Formula & Symmetry & lab value & Method & Result \\
\hline
Rb2CrF6 & I4/mmm & - & DFT-r2SCAN & density 3.65 g/cm³; energy above competing phases 5 meV/atom; cohesive energy 4.15 eV/atom \\
Sr2BN2F & Pnma & Sr2BN2F (orthorhombic): density = 3.933 g/cm³ (X-ray density) & r2SCAN+rVV10 & density 3.99 g/cm³; energy above competing phases -16 meV/atom; cohesive energy 5.53 eV/atom \\
ordered In0.75Al0.25Sb & P-43m & - & r2SCAN+rVV10 & density 5.47 g/cm³; energy above competing phases 201 meV/atom; cohesive energy 2.87 eV/atom; states at Fermi level 0.15 per eV per atom \\
SrGaSn & P63/mmc & - & DFT-r2SCAN & density 5.38 g/cm³; energy above competing phases -15 meV/atom; cohesive energy 3.27 eV/atom; states at Fermi level 0.17 per eV per atom \\
Sc6Ni2Si & Immm & - & DFT-PBEsol & density 4.10 g/cm³; energy above competing phases 34 meV/atom; states at Fermi level 0.82 per eV per atom \\
titanite-type CaAlSiO4F & - & - & DFT-r2SCAN & density 3.44 g/cm³; energy above competing phases -1 meV/atom; cohesive energy 6.26 eV/atom \\
BaFeTeO6 & P312 & - & r2SCAN+U & density 5.14 g/cm³; energy above competing phases 13 meV/atom \\
YCuSn2 & Cmcm & - & DFT-r2SCAN & density 7.11 g/cm³; energy above competing phases 116 meV/atom; cohesive energy 4.03 eV/atom; states at Fermi level 0.31 per eV per atom \\
MgB2O4 & Pbcn & - & r2SCAN+rVV10 & density 2.73 g/cm³; energy above competing phases 69 meV/atom; cohesive energy 6.41 eV/atom \\
Fe3GeSi2 & P6/mmm & - & DFT-r2SCAN & density 6.07 g/cm³; cohesive energy 4.64 eV/atom; states at Fermi level 0.618 per eV per atom \\
α-Li3BO3 & - & - & r2SCAN+rVV10 & density 2.22 g/cm³; energy above competing phases -74 meV/atom; cohesive energy 5.26 eV/atom \\
Pd15Cu4Cd & P4/mmm & - & r2SCANh & density 11.26 g/cm³; energy above competing phases 12 meV/atom \\
Li2CrF6 & P21/c & - & r2SCAN+U & density 3.25 g/cm³; energy above competing phases -51 meV/atom \\
KAs4O6(N3) & P6/mmm & - & DFT-r2SCAN & density 3.49 g/cm³; energy above competing phases 99 meV/atom; cohesive energy 4.11 eV/atom \\
ZrMoN2 & P63/mmc & - & DFT-r2SCAN & density 8.20 g/cm³; energy above competing phases 343 meV/atom; cohesive energy 6.16 eV/atom; states at Fermi level 0.26 per eV per atom \\
ordered Mg0.5Zn0.5Se & I-42d & - & DFT-r2SCAN & density 4.20 g/cm³; energy above competing phases 14 meV/atom; cohesive energy 3.21 eV/atom \\
Sm3Mg2Al & P4/mmm & - & DFT-r2SCAN & density 5.33 g/cm³; states at Fermi level 0.60 per eV per atom \\
CeNi(BO3)2 & R-3 & - & r2SCAN+U & density 4.95 g/cm³; energy above competing phases 29 meV/atom \\
ordered Sr1.25Ca0.75Si & Pm & - & LAK & density 2.98 g/cm³; energy above competing phases 8 meV/atom \\
Gd2Mo2O7 & I41/a & - & r2SCAN+U & density 7.35 g/cm³; energy above competing phases -30 meV/atom \\
PrRhGe3 & I4mm & - & DFT-r2SCAN & density 7.83 g/cm³; energy above competing phases -20 meV/atom; states at Fermi level 0.29 per eV per atom \\
Sn3S4 & C2/m & - & r2SCAN+rVV10 & density 4.34 g/cm³; energy above competing phases 52 meV/atom; cohesive energy 3.71 eV/atom \\
NdFeSi3 & I4mm & - & DFT-r2SCAN & density 5.75 g/cm³; energy above competing phases 60 meV/atom; states at Fermi level 0.38 per eV per atom \\
tetragonal Ta5Si3 & - & density = 13.06 g/cm³ (given as specific gravity) & DFT-r2SCAN & density 13.00 g/cm³; energy above competing phases -61 meV/atom; cohesive energy 7.39 eV/atom; states at Fermi level 0.33 per eV per atom \\